crystal  system  theory  remark  vertical level above valence band of β-Ga2O3 (charge +1 to +2) [eV]  relaxation energy after the vertical transition (charge +1 to +2) [eV]  mass-weighted displacement ΔQ between the charge states (+2/+1) [amu^½ Å]
single O vacancy in the near-interface region of an amorphous Al2O3/(-201)-oriented β-Ga2O3 structure  within a-Al2O3, 3.4 Å beyond interface 1, first shell of 3 Al  HSE  one site in one model; one charge is only metastable; a lower structure may be missing; this method missed its lab check; includes rebonding  1.31  3.17  8.5